First-principles data

r²SCAN+rVV10 run on clean (2×4)-reconstructed (001) surface of GaP with mixed dimers, reaction Al(CH3)3(g) → Al(CH3)2* + CH3* (dissociative adsorption; Al(CH3)2 goes to the P atom and CH3 to the Ga atom) at the two atoms of one dimer (bare Ga and bare P), 2.36 nm² slab cell (remark: not checked against measurements) finished: energy of adsorption before reaction, with negative values for bound states = -1.40 eV, reaction energy with the separated reactants as the zero of energy, to the product = -1.36 eV
HSE06-D3(BJ)//r²SCAN+rVV10 run on (101) face of α-cristobalite (SiO₂) bearing 4.9 single silanols (≡Si–OH) per square nanometre, reaction O-NbF4* + H2O → O-NbF3(OH)* + HF (co-reactant's ligand exchange; following O-H* + NbF5 → O-NbF4* + HF; the grafted Nb is bonded to one O and one OH of the surface), periodic cell with a 1.63 nm² cross section (remark: not checked against measurements) finished: energy change on reactant adsorption (adsorbed minus separated) = -0.89 eV, reaction energy after byproduct desorption, relative to the separated reactants = 0.41 eV, reaction energy from separated reactants to separated products at the most favorable site found = 0.18 eV, pre-desorption reaction energy E_rxn (vs. separated reactants) = -0.06 eV, E_des of the gas-phase product = 0.47 eV
HSE06-D3(BJ)//r²SCAN+rVV10 run on hydroxylated bixbyite In2O3(111), with 3.4 bridging OH per nm², reaction O-H* + InMe2(OiPr) → O-InMe(OiPr)* + CH4 (first ligand exchange), 1.78 nm² cell (remark: not checked against measurements) finished: energy of adsorption before reaction, with negative values for bound states = -2.81 eV, net reaction energy including product desorption, from separated reactants to separated products = -2.38 eV, pre-desorption reaction energy, from separated reactants to adsorbed products = -2.61 eV, desorption energy of the gas-phase product = 0.23 eV
HSE06-D3(BJ)//r²SCAN+rVV10 with a ωB97M-V cluster correction run on (100) surface of Si₀.₅Ge₀.₅ in the 2×1 reconstruction with one Cl at each end of every dimer, etch step (*Si)2(*SiCl)GeCl + HCl(g) → (*Si)(*SiCl)GeCl2 + *SiH (HCl breaking the Ge-Si back bond), reacting Ge: initial d(Ge-Cl) = 2.16 Å, d(Ge-Si) = 2.40, 2.41, 2.46 Å, 2.41 Å bond broken, 1.22 nm² supercell (remark: not checked against measurements; one random arrangement of the alloy) finished: energy change on adsorption of the intact reactant (negative if bound) = -0.15 eV, product energy minus the sum of the isolated reactant energies = 0.30 eV
RPBE//r²SCAN+rVV10 run on F-covered Si(110) with one adatom bound to each topmost Si, etch step F2(g) → F (on the site's neighbour Si) + F (on the site's own Si), with the surface's Si-Si parted (the first reaction of F2 near the Si-Si back bond of (*Si)(*SiF)2SiF), periodic slab with a lateral area of 1.25 nm² (remark: not checked against measurements) finished: energy change on adsorption of the intact reactant (negative if bound) = 0.12 eV, product energy minus the sum of the isolated reactant energies = -5.56 eV
ωB97M-V//r²SCAN+rVV10 run on bare rutile TiO2(110), etch step NF3(g) → 2 F (each on 1 Ti) + NF (on 1 O), with the surface's Ti-O parted (NF3 breaking its N-F bond), 1.15 nm² cell (remark: not checked against measurements; sensitive to the slab's thickness) finished: energy of adsorption before the reaction step (negative if bound) = -0.49 eV, reaction energy with the separated reactants as the zero of energy = -3.92 eV
rev-vdW-DF2//r²SCAN+rVV10 run on non-crystalline InGaZnO₄ with an adsorbate-free surface, reaction ZrCl4 → ZrCl3* + Cl* (dissociative adsorption), periodic cell with a 1.16 nm² cross section (remark: not checked against measurements; one patch of a glass that a learned potential made) finished: energy change on reactant adsorption (adsorbed minus separated) = -3.23 eV, E_rxn of the product vs. separated reactants = -2.89 eV, reaction energy from separated reactants to product at the most stable site found = -3.30 eV
rev-vdW-DF2//r²SCAN+rVV10 run on zinc-blende ZnS(110), with one H2S for each top Zn, a third of them split into SH and H, reaction S-H* + AlMe3 → S-AlMe2* + CH4 (first ligand exchange), 1.22 nm² cell (remark: not checked against measurements; the reference surface relaxed to a lower form) finished: energy of adsorption before reaction, with negative values for bound states = -0.86 eV, net reaction energy including product desorption, from separated reactants to separated products = -2.33 eV, pre-desorption reaction energy, from separated reactants to adsorbed products = -2.50 eV, desorption energy of the gas-phase product = 0.16 eV